Computed values

Ni5Fe3 (I4/mmm) by DFT (r2SCAN) => energy of formation -0.11 eV/atom